First-principles data

We ran r2SCAN+U on monoclinic Sr2InWO6 (P2_1/c) and found that its electrons per atom (filled shells, In 5s) is 0.5, its band centre from the valence band top (filled shells, In 5s) is -7.73 eV, its electrons per atom (filled shells, In 5p) is 0.7, its band centre from the valence band top (filled shells, In 5p) is -5.71 eV, its electrons per atom (filled shells, W 5d) is 3.3 and its band centre from the valence band top (filled shells, W 5d) is -5.42 eV.

When Sr2Pd4GeBi3 (P-4m2) is calculated with r2SCAN, the electrons per atom (filled shells, Pd 4d) is 9.4, the band centre from the Fermi level (filled shells, Pd 4d) is -3.08 eV, the electrons per atom (filled shells, Ge 4s) is 1.7, the band centre from the Fermi level (filled shells, Ge 4s) is -8.13 eV, the electrons per atom (filled shells, Ge 4p) is 2.9 and the band centre from the Fermi level (filled shells, Ge 4p) is -2.68 eV.

We ran r2SCAN on orthorhombic Ti12Al3Sn (Pmmm) and found that its electrons per atom (filled shells, Sn 5p) is 3.4 and its band centre from the Fermi level (filled shells, Sn 5p) is -3.04 eV.

We ran r2SCAN+rVV10 on monoclinic C12H13ClO (Cc) and found that its electrons per atom (filled shells, C 2p) is 2.8, its band centre from the valence band top (filled shells, C 2p) is -5.16 eV, its electrons per atom (filled shells, H 1s) is 0.7, its band centre from the valence band top (filled shells, H 1s) is -5.59 eV, its electrons per atom (filled shells, O 2p) is 4.1 and its band centre from the valence band top (filled shells, O 2p) is -5.62 eV.

We ran r2SCAN on monoclinic CsNaThO3 (P2_1/m) and found that its electrons per atom (filled shells, Cs 5p) is 5.9, its band centre from the valence band top (filled shells, Cs 5p) is -7.67 eV, its electrons per atom (filled shells, Th 6d) is 1.5, its band centre from the valence band top (filled shells, Th 6d) is -1.93 eV, its electrons per atom (filled shells, Th 5f) is 0.7 and its band centre from the valence band top (filled shells, Th 5f) is -0.91 eV.

We ran r2SCAN on orthorhombic Sc6MnIr5 (Cmmm) and found that its electrons per atom (filled shells, Sc 3d) is 1.9, its band centre from the Fermi level (filled shells, Sc 3d) is -2.88 eV, its electrons per atom (filled shells, Mn 3d) is 5.5, its band centre from the Fermi level (filled shells, Mn 3d) is -3.74 eV, its electrons per atom (filled shells, Ir 5d) is 8.1 and its band centre from the Fermi level (filled shells, Ir 5d) is -3.14 eV.

We ran r2SCAN on cubic NiCuAl2 (Fm-3m) and found that its electrons per atom (filled shells, Ni 3d) is 9.0, its band centre from the Fermi level (filled shells, Ni 3d) is -2.41 eV, its electrons per atom (filled shells, Cu 3d) is 9.7, its band centre from the Fermi level (filled shells, Cu 3d) is -4.40 eV, its electrons per atom (filled shells, Al 3p) is 2.5 and its band centre from the Fermi level (filled shells, Al 3p) is -4.65 eV.

When WMoTe2Se2 (P3m1) is calculated with r2SCAN+rVV10, the electrons per atom (filled shells, Te 5p) is 4.1, the band centre from the valence band top (filled shells, Te 5p) is -3.27 eV, the electrons per atom (filled shells, Se 4p) is 4.2 and the band centre from the valence band top (filled shells, Se 4p) is -3.90 eV.